Calculations on a Sn substitutional complexed with a F interstitial defect in diamond cubic silicon in Fd-3m, no. 227 (charge 0, spin 1/2, about Cs symmetry, nucleus: Si with 4 Si at 2.33 to 2.36 Å, 5.42 Å from the atom with the most spin, mean of 2 alike) with HSE06 (remark: this charge is never the stable one; probably depends on the cell's size) yield a net spin within the atom's Voronoi cell of 0.019 electrons, a s-orbital spin population in the atom's PAW sphere of 0.004 electrons and a p-orbital spin population in the atom's PAW sphere of 0.006 electrons.
With PBE0-D3(BJ)//ωB97X-D3(BJ), we obtain for the gas-phase dissociative ionization e⁻ + Si(OMe)3(StBu) → Si(OMe)2(StBu)⁺ + OCH3 + 2 e⁻ (remark: not checked against measurements) a thermodynamic threshold (T = 0 K) of 10.68 eV.
With B3LYP-D4/C-PCM, we obtain for the second transition state in the aqueous cleavage of the Al-O bond of AlF2(H2O)-OAl(OH)2(H2O) (a cluster model of Al2O3) by H2O2 (keeping its O-O bond) (3 further explicit waters, etchant at 1 mol/L, a path on which the metal first binds the new group; at this point: 2 H transfers) a d(Al–O) for the bond to the leaving group of 1.838 Å and a magnitude of the imaginary vibrational frequency of 595 cm-1.
Calculations on Ta(CH3C(CH2)(CH3)N)(N(CH3)2)3 adsorbed on Al-terminated Al3Ta(110) with rev-vdW-DF2 (remark: some starts fell apart, so it may be short-lived) yield a length of the longest C-N bond within the adsorbed species of 1.50 Å.
With r²SCAN, we obtain for a Zn atom (bonded to 3 O and 1 H; to 4 O without the defect; 1.78 Å from the defect) at an O vacancy holding two H (charge 0; as two H on metals; the missing O was bonded to 1 In, 1 Ga and 2 Zn; nearest metals Ga at 1.8 Å, Zn at 2.0 Å, In at 2.2 Å, Zn at 2.3 Å and In at 3.6 Å) in amorphous InGaZnO4 (cooled at 270 K/ps) (remark: such values missed their lab check; a learned potential made the glass) a C_Q(⁶⁷Zn) of 20.1 MHz and an asymmetry ηQ of the quadrupole coupling tensor of 0.55.
With LAK, we obtain for O vacancy (V_O) in an MIM stack of monoclinic HfO2(010) with TiN(001) electrodes, 3.7 more O atoms/nm² (4.7 angstrom from the electrode's outer atomic plane at interface no. 1, inside monoclinic HfO2, bonding partners 3 Hf, 9.4×10¹³ per square centimetre) (remark: one site in one model; the charge is unsure) a defect charge state q at the Fermi level of the electrode of 2 e.
With rev-vdW-DF2, we obtain for cyclo[CH2CH2CH2CHCHCH] adsorbed on Si-terminated C54-TiSi2(111) an adsorbate net charge from Bader charge analysis of -0.60 e, a work-function difference between the surface with and without the adsorbate, one adsorbate per 1.36 nm² of -0.45 eV and a top harmonic vibrational frequency of the adsorbed species of 3045 cm-1.
With r2SCAN+rVV10 on rescaled rev-vdW-DF2 geometries, we obtain for Ge substituting for one Zr atom at a depth of 1.1 Å in Si-terminated ZrSi2(021) (axes c < a < b, Ge relaxes off the site) (remark: the same calculation in rev-vdW-DF2 missed its lab check on pure metals; metastable, as a structure with a displaced host atom lies lower; reference state: metastable, as a structure with a displaced host atom lies lower) a ΔE_seg (this site minus the equivalent site at 4.6 Å depth) of -1.25 eV.